Computed values

## BaNiF₆ (barium hexafluoronickelate(IV)) (space group R3̄m, No. 166)
hybrid DFT (HSE06) results
unit-cell edge length a: 7.376 Å
length of lattice vector c: 7.007 Å
calculated density: 4.678 g/cm^3
mean NN distance: 1.900 Å
minimum interatomic distance: 1.767 Å

## cubic barium fluoride (space group Fm3̄m, No. 225)
hybrid DFT (HSE06) results
unit-cell edge length a: 6.207 Å
measured: a = 6.2 Å (cF12)

## tin zinc chromium selenide (SnZnCrSe₄) (space group Imma, No. 74), In incorporated on the Sn sublattice, on 1 of 4 sublattice sites
DFT (r2SCAN) results
unit-cell edge length a: 7.708 Å
unit-cell parameter b: 7.695 Å
length of lattice vector c: 10.95 Å
doped-site bond distance d_avg, averaged over the 6 nearest neighbours: 2.722 Å
per-atom volume change ΔV/V_0: -0.460 %

## AgAuCl₄ (silver tetrachloroaurate), Hg incorporated on the Ag sublattice in a sheet, on 1 of 6 sublattice sites
DFT (r2SCAN) results
unit-cell edge length a: 4.123 Å
unit-cell parameter b: 13.15 Å
geometric thickness (center to center of the outermost atoms): 3.107 Å
doped-site bond distance d_avg, averaged over the 4 nearest neighbours: 2.650 Å
ΔA_atom/A_atom: -0.122 %

## Ag-Al compound AgAl₇ (space group P4/mmm, No. 123)
DFT (r2SCAN) results
unit-cell edge length a: 4.010 Å
length of lattice vector c: 8.041 Å

## orthorhombic iron disilicide, Zn incorporated on the Si sublattice (site 1 of 2), on 1 of 16 sublattice sites
DFT (r2SCAN) results
unit-cell edge length a: 9.852 Å
unit-cell parameter b: 7.755 Å
length of lattice vector c: 7.799 Å
doped-site bond distance d_avg, averaged over the 9 nearest neighbours: 2.478 Å
per-atom volume change ΔV/V_0: 1.595 %

## Cd5Hg3Se4Te4 (space group Pm), P substituting for Te (site 1 of 4), 1 in 8
DFT (r2SCAN) results
unit-cell edge length a: 7.341 Å
unit-cell parameter b: 4.410 Å
length of lattice vector c: 15.55 Å
doped-site bond distance d_avg, averaged over the 4 nearest neighbours: 2.515 Å
per-atom volume change ΔV/V_0: -2.251 %

## LuHCl, freestanding sheet
DFT (r2SCAN) results
unit-cell edge length a: 3.625 Å
geometric thickness (center to center of the outermost atoms): 5.963 Å

## CsCl-type ZnYb, Au incorporated on the Zn sublattice, on 1 of 16 sublattice sites
DFT (r2SCAN) results
unit-cell edge length a: 3.545 Å

## Ru-Ir compound RuIr₃ (space group I4/mmm, No. 139)
DFT (r2SCAN) results
unit-cell edge length a: 3.826 Å
length of lattice vector c: 7.657 Å

## strontium silver gallium silicide (SrAg₂GaSi), (100) surface slab, ca. 9 Å thick, in the ordered crystal's own setting
DFT (PBEsol) results
unit-cell edge length a: 4.441 Å
unit-cell parameter b: 10.31 Å
mean NN distance: 2.615 Å
geometric thickness (center to center of the outermost atoms): 6.818 Å

## Mo-Ir-Cu compound Mo₆IrCu (space group Pm3̄, No. 200), Li incorporated on the Cu sublattice, on 1 of 4 sublattice sites
DFT (r2SCAN) results
unit-cell edge length a: 4.930 Å
doped-site bond distance d_avg, averaged over the 12 nearest neighbours: 2.758 Å
per-atom volume change ΔV/V_0: 0.035 %

## WRb₃O₃F₃ (space group R3, No. 146), S incorporated on the O sublattice, on 1 of 9 sublattice sites
DFT (PBEsol) results
unit-cell edge length a: 6.548 Å
length of lattice vector c: 16.04 Å
mean nearest-neighbor distance d_NN of the dopant site: 2.261 Å
per-atom volume change ΔV/V_0: 3.357 %

## thoreaulite (SnTa₂O₆), vanadium incorporated on the Ta sublattice, 25% V substitution
hybrid DFT (HSE06) results
unit-cell edge length a: 17.04 Å
unit-cell parameter b: 4.832 Å
length of lattice vector c: 5.521 Å
doped-site bond distance d_avg, averaged over the 6 nearest neighbours: 1.935 Å
per-atom volume change ΔV/V_0: -2.855 %

## MgO₂ (magnesium peroxide) (space group Pa3̄, No. 205), Sc incorporated on the Mg sublattice, on 1 of 16 sublattice sites
DFT (r2SCAN) results
unit-cell edge length a: 4.857 Å
doped-site bond distance d_avg, averaged over the 6 nearest neighbours: 2.112 Å
per-atom volume change ΔV/V_0: 1.395 %

## Ni₄Ba₁₂SiO₁₅ (space group C2, No. 5)
hybrid DFT (HSE06) results
unit-cell edge length a: 13.72 Å
unit-cell parameter b: 7.954 Å
length of lattice vector c: 12.25 Å